Computed values

[HSE06] AlAs, oxygen-for-arsenic substitution (O_As), q = -1, with off-site relaxation of the oxygen atom: oxygen–aluminum separation (2 closest Al atoms neighbouring O or its initial position) = 1.85 Å, longitudinal force constant between O and each of the 2 nearest Al atoms neighboring it or its starting site = 7.4 eV/Å², O–Al distance for the 3rd nearest Al atom among the neighbors of O and of its initial site = 1.99 Å, O–Al stretching force constant for the 3rd nearest Al among the neighbors of O and of its initial site = 1.2 eV/Å², d(O–Al) for the 4th closest Al atom among the neighbours of O and of its initial site = 3.14 Å, radial force constant for the 4th shortest O–Al contact (counting Al atoms neighbouring O or its unrelaxed site) = 0.5 eV/Å²